Simulation summary

Within CCSD(T)//ωB97X-D3(BJ), the gas-phase dissociation MoMe(CO) → MoMe + CO (remark: not checked against measurements) is found to have a bond dissociation energy at 0 K of 0.92 eV.

F atom loss from gaseous TaF₂(NH₂) to form TaF(NH₂) was studied in CCSD(T)//ωB97X-D3(BJ) (remark: not checked against measurements; a ground state's spin is unsure), where its bond dissociation energy at 0 K equals 6.56 eV.

Within ωB97M-V//ωB97X-D3(BJ), the gas-phase dissociation Ta(SiMe3)Cl4 → TaCl4 + SiMe3 (remark: not checked against measurements) is found to have a bond dissociation energy at 0 K of 2.10 eV.

the gas-phase dissociation SnCl4(NCMe) → SnCl3(NCMe) + Cl (NCMe: acetonitrile) was studied in ωB97M-V//ωB97X-D3(BJ) (remark: not checked against measurements), where its bond dissociation energy at 0 K equals 3.46 eV.